Computed values

[ωB97X-D3(BJ)] the transition state of the gas-phase protolysis Sn(CH3)4 + CH3OH → Sn(CH3O)(CH3)3 + CH4, singlet path: imaginary frequency ν‡ (absolute value) = 1236 cm^-1, sum of Hirshfeld charges on the atoms of the first reactant = 0.05 e
[r2SCAN-D4/SMD//B3LYP-D4 with no outer waters] aqueous conversion of [Sc(C4H3O6)(H2O)4] (distorted capped trigonal prismatic, singlet, ligand bound by 1 alcohol O and 2 carboxyl O, protonated at alcohol O) to [Sc(C4H4O6)(OH)(H2O)2] (octahedral, singlet, ligand bound by 1 alcohol OH and 2 carboxyl O, protonated at alcohol O and coordinated alcohol O), balanced by liquid water; ligand, in any protonation state: L-tartrate (remark: not checked against measurements): standard-state Gibbs free energy change (25 °C) = 5.6 kJ mol⁻¹
[ωB97X-D3(BJ)] gas-phase proton-transfer reaction MoF6 + CH3CH2OH → Mo(CH3CH2O)F5 + HF: ΔS_r(T = 298 K, P = 1 bar) = -2.0 J/(mol K), change in zero-point energy on reaction = -5.5 kJ mol⁻¹
[r2SCAN] SrTiO3 in the cubic Pm-3m structure with 2.08% of the O atoms replaced by F (1.0×10²¹ cm⁻³), periodic array of neutral dopants, at the undoped r2SCAN lattice, no spin-orbit coupling (remark: not checked against measurements; forms that distort the whole host were lower): number of conduction-band electrons per donor = 1
[r2SCAN] initially bare monoclinic HfO2(-111), then modified (O replaced by S: 5.3 per nm²), recoil ejection of HfS3 from the surface, kick along the outward normal to the group HfS3 as a whole with ligands that it shared with its neighbours, which has 3 Hf-O and 5 S-Hf bonds to the surface and whose Hf lies 1.44 Å below the highest atom, 1.31 nm² cell at 0 K (remark: on a coarse k-mesh that may miss the band edges): computed electronic band gap of the surface slab before the recoil impulse = 2.66 eV
[binary-encounter-Bethe (BEB) theory on G0W0 levels//ωB97X-D3(BJ)] gaseous TeH(OSiMe3), name: hydrido(trimethylsiloxo)tellurium (remark: not checked against measurements): electron energy at the ionization cross section maximum = 67 eV
[HSE06] Ga on Si's site near the interface of Si3N4 on the polar faces of Al0.25Ga0.75N, 2.8 Å into the amorphous Si3N4 from interface 2, the N face, (000-1), of Al0.25Ga0.75N against Si3N4, at a site bonded to 4 N (remark: one site in one model): net spin polarization N↑ − N↓ in charge state -3 = 0.00 Bohr magnetons, Ga–N bond length, the shortest bond of the Ga atom, in charge state -3 = 1.905 Å, IAO-based partial atomic charge on Ga at total charge -3 = 0.76 e
[r2SCAN+rVV10//rev-vdW-DF2] the reaction Rh(hfac)(CO)2(g) + 7/8 O2(g) → Rh(s) + 5/4 CF4(g) + 23/4 CO(g) + HF(g), hfac: hexafluoroacetylacetonate (remark: this method missed its lab check, putting depositions too far uphill): ΔE_rxn (electronic) = 1.05 eV, reaction free energy at 200 °C with each gas at 1 bar = -3.87 eV, reaction free energy at 300 °C with each gas at 1 bar = -4.81 eV, reaction free energy at 400 °C with each gas at 1 bar = -5.73 eV
[r2SCAN] hexagonal tantalum nitride (P-62m), (11-20) surface, ε-phase structure, 15.6 Å slab, relaxed in the 1×1 cell, cut between atomic planes 1.58 Å apart, with N outermost on one side and Ta on the other, on the side cut with N outermost, for the outermost N atom (remark: may depend on the slab's thickness; r2SCAN probably overstates the clean faces' magnetism; the clean faces are a reconstruction, which may need heat to form): atomic displacement along the outward surface normal from the bulk-truncated position = -0.39 Å, in-plane displacement from the bulk position = 0.28 Å, QTAIM atomic charge = -1.56 e, minimum N-Ta distance = 2.171 Å
[rev-vdW-DF2] Ni/Si-terminated NiSi(010) with one Si atom in the outermost plane replaced by Mo, axes b < a < c (remark: this method missed its lab check on pure metals): energy to replace one silicon atom with molybdenum using the elemental solids as reservoirs = 2.39 eV, E_seg (vs. equivalent site 5.0 Å deep, negative when this site is preferred) = -0.54 eV
[r2SCAN+rVV10] Fe monomer on Ir(111), unreacted with the surface (remark: this method missed its lab check): adsorption energy relative to the isolated gas-phase atom (positive = exothermic) = 4.51 eV
[PBEsol] α-cristobalite SiO2(101) with 4.9 single silanols per nm², band of the O-H stretch of weakly hydrogen-bonded OH bonded to Hf and Si (one mode per cell) at the reacting site after the step In-O-H* + HfCl4 → In-O-HfCl3* + HCl (earlier: InMe3 binds at O-H and loses Me as CH4, then H2O replaces the grafted group's Me with OH, releasing CH4 (twice)), 1.6 nm² cell (remark: not checked against measurements; another conformer than in r2SCAN+rVV10; the product may have lower forms): infrared band strength per cell for out-of-plane polarisation = 0.5 km/mol
[PBEsol on HSE06 geometries] HfZrO4 (Pc), Al on Hf's site next to W on Hf's site, polar orthorhombic phase, Hf and Zr in alternate (001) planes, charge -2, spin 3/2, about C1 symmetry, nucleus: W with 6 O at 2.07 to 2.17 Å, part of the defect and with the most spin (remark: transition-metal guests' couplings missed their lab check; much of the isotropic part may be the PAW potential's error; the PAW potential made test molecules' isotropic parts too large; the orbital term is left out, and may be large; the isotropic part lacks core polarization): ¹⁸³W isotropic hyperfine coupling constant = -72.6 MHz
[RPBE//r2SCAN+rVV10] initially bare HfN(100), after adsorbing 29.4 F per nm², reaction 1/2 F2(g) → F(surface), 0.81 nm² cell (remark: not checked against measurements; a rebuilt layer, which a real surface needn't reach; the slab may be too thin): ΔE_r averaged over coverage from 0 to this value = -3.82 eV, mean differential reaction energy over the coverage step from 19.6 per nm² to this coverage = -2.64 eV
[r2SCAN] Gd-doped polar orthorhombic Hf0.75Zr0.25O2 (Pca2₁) with Gd on 6.25% of cation sites and charge-compensating vacancies on 1.56% of O sites, stress-free, one quasi-random Hf23Zr7Gd2O63 cell: mean static k value at fixed strain = 22.7, static dielectric constant along the long a axis at fixed strain = 19.9, low-frequency dielectric constant along [010], clamped cell = 24.2, static k value along the polar c axis at fixed strain = 24.2
[harmonic transition-state theory on r2SCAN+rVV10//rev-vdW-DF2] surface step Ni(CH2CHCH2)2* → Ni(CH2CHCH2)(CH2CCH2)* + H* on the Ni termination of δ-Ni2Si(100) (cell axes b < a < c) covered beforehand with 8.6 SiCl per nm², 1.05 nm² cell (remark: the same calculation in rev-vdW-DF2 missed its lab check on clean surfaces' barriers; the surface itself rearranges; the layer rearranges into a lower form than its reference; an adsorbed state may be short-lived; the layer has a lower arrangement that the search missed; the layer rearranges into a higher form than its reference, and a lower one may exist; the barrier may be too low, as DFT didn't follow the whole path): 300 °C reverse rate constant per site at unit coverages, log10(k/s⁻¹) = -21.1
[r2SCAN-D4/SMD//B3LYP-D4] the aqueous oxidation of the Si-Si bond of SiF2-Si on an edge of a ten-atom cage cut from silicon and capped with H, as on a (100) face (a cluster model of silicon) by H2SO5, 3 further explicit waters, etchant at 1 mol/L, its parts already together, multistep oxidation (remark: this method missed its lab check): Gibbs free energy barrier at 25 °C (largest rise from the reactants or any preceding minimum) = 69.1 kJ mol⁻¹, base-10 logarithm of the per-bond Eyring rate in s⁻¹ at 25 °C and a pre-associated etchant concentration of 1 mol L⁻¹ = 0.7
[PBEsol] diffusion of the pair of substitutional B and a vacancy on Si sites along the coincidence interface of tetragonal WSi2(110) with Ti-terminated TiN(111), matched at 4:9 surface cells, rotated by 0.2°, TiN strained by 1.2% and 0.4% (remark: the same calculation in r2SCAN missed its lab check; an idealized interface): energy change on moving the defect from bulk WSi2 to the boundary (negative if energetically favourable) = -1.16 eV
[LAK on r2SCAN geometries] amorphous In2O3, O atom (bonded to 4 In; 3.22 Å from the defect) at an O vacancy (charge +2; the missing O was bonded to 3 In; nearest metals In at 2.0 Å, In at 2.1 Å, In at 2.2 Å, In at 3.4 Å and In at 3.6 Å) (remark: such values missed their lab check; a learned potential made the glass; the sign means little, as η is near 1): nuclear quadrupole coupling constant C_Q of ¹⁷O = -2.60 MHz
[TASK] vacancy on the Si sublattice near the nitrided SiO2/4H-SiC interface on the polar faces, 5.8 Å into the 4H-SiC from interface 1, the Si face, (0001), of 4H-SiC against nitrided SiO2, at a site bonded to 4 C (remark: one site in one model; the same calculation in HSE06 missed its lab check): U_eff (q = -2) = 0.90 eV
[RPBE//rev-vdW-DF2] the reaction Ru(EtCp)2* + H* → Ru(EtCp)* + EtCpH* on Al/Ru-terminated RuAl(110), EtCpH: 1-ethylcyclopentadiene (remark: this method puts whole depositions too far uphill): reaction energy relative to isolated adsorbed species, without coadsorbate interactions = -0.86 eV
[HSE06] O vacancy with added H near the interface of SiO2 on Si0.75Ge0.25(001) strained to Si, 5.6 Å into the amorphous SiO2 from interface 1 (remark: one site in one model; not checked against measurements): energy of reaction for passivation, with the atomic chemical potential fixed by H2 molecules and E_F at the centre of the Si0.75Ge0.25 band gap (negative if energy is released) = 0.53 eV
[ωB97M-V/C-PCM//B3LYP-D4] aqueous etch step in which F⁻ breaks the Si-O bond of SiH3-OH, 3 further explicit waters, etchant at 1 mol/L, associative path (remark: this method missed its lab check; rough, as its top isn't a saddle): log10 of the pseudo-first-order Eyring rate constant per bond in s⁻¹ at 25 °C and 1 mol/L etchant = -2.3
[ωB97X-D3(BJ)] the transition state of the gas-phase oxidative addition Pt(CH3)2(cod) + PH3 → PtH(CH3)2(PH2)(cod), singlet path; cod: 1,5-cyclooctadiene: imaginary frequency ν‡ (absolute value) = 180 cm^-1, sum of Hirshfeld charges on the atoms of the first reactant = 0.06 e